Simulation summary

PBEsol on r²SCAN geometries gives Cd diffusion via vacancies in NbAl3 in I4/mmm (Al sublattice, paired with V_Al, rich limits at the elemental references or the onset of spontaneous vacancy formation, other compounds not considered) (remark: the same calculation in r2SCAN missed its lab check; diffusion in real samples may be far faster) an activation energy of diffusion with equilibrium vacancies (Nb-rich) of 2.75 eV and an activation energy of diffusion with equilibrium vacancies (Al-rich) of 3.31 eV.
optB86b-vdW on r²SCAN geometries gives La diffusion via vacancies in Ti3SiC2 in P6_3/mmc (substituting for Si, as a complex with a vacant Si site) (remark: the same calculation in r2SCAN missed its lab check; diffusion in real samples may be far faster) an activation energy of diffusion with equilibrium vacancies (against bulk Si) of 3.06 eV.
optB86b-vdW on r²SCAN geometries predicts that Zr migration by the vacancy mechanism in ScAl in Pm-3m (on Sc's site, paired with a vacancy of Sc, rich limits set by the pure elements or spontaneous vacancies, ignoring other compounds) (remark: the same calculation in r2SCAN missed its lab check; the whole cell distorts, so it may depend on the cell's size; diffusion in real samples may be far faster) has an activation energy of diffusion with equilibrium vacancies (Sc-rich) of 2.64 eV and an activation energy of diffusion with equilibrium vacancies (Al-rich) of 1.69 eV.
DFT (r2SCAN) predicts that Mn diffusion via vacancies in HfC in Fm-3m (Hf sublattice, paired with V_Hf, rich limits at the elemental references or the onset of spontaneous vacancy formation, other compounds not considered) (remark: this method missed its lab check; a lower path may be missing; diffusion in real samples may be far faster) has an activation energy of diffusion with equilibrium vacancies (Hf-rich) of 12.35 eV and an activation energy of diffusion with equilibrium vacancies (C-rich) of 10.91 eV.
optB86b-vdW on r²SCAN geometries gives Zn diffusion via vacancies in Mo2C in Pbcn (replacing molybdenum, paired with a molybdenum vacancy, axes a < c < b, rich limits from the pure elements or spontaneous vacancy formation, competing compounds not considered) (remark: the same calculation in r2SCAN missed its lab check; diffusion in real samples may be far faster) an activation energy of diffusion with equilibrium vacancies (Mo-rich) of 5.29 eV and an activation energy of diffusion with equilibrium vacancies (C-rich) of 5.01 eV.
DFT (r2SCAN) predicts that Ag diffusion via vacancies in Ni2Al3 in P-3m1 (Al sublattice, paired with V_Al, rich limits at the elemental references or the onset of spontaneous vacancy formation, other compounds not considered) (remark: this method missed its lab check; an upper bound; diffusion in real samples may be far faster) has an activation energy of diffusion with equilibrium vacancies (Ni-rich) of 2.95 eV and an activation energy of diffusion with equilibrium vacancies (Al-rich) of 4.01 eV.
DFT (r2SCAN) gives Ca diffusion via vacancies in Nb2N in P-31m (Nb sublattice, paired with V_Nb, rich limits at the elemental references or the onset of spontaneous vacancy formation, other compounds not considered) (remark: this method missed its lab check; diffusion in real samples may be far faster) an activation energy of diffusion with equilibrium vacancies (Nb-rich) of 6.16 eV and an activation energy of diffusion with equilibrium vacancies (N-rich) of 4.59 eV.
DFT (r2SCAN) predicts that Be diffusion via vacancies in Ru2Al3 in I4/mmm (Al sublattice, paired with V_Al, rich limits at the elemental references or the onset of spontaneous vacancy formation, other compounds not considered) (remark: this method missed its lab check; diffusion in real samples may be far faster) has an activation energy of diffusion with equilibrium vacancies (Ru-rich) of 2.95 eV and an activation energy of diffusion with equilibrium vacancies (Al-rich) of 4.23 eV.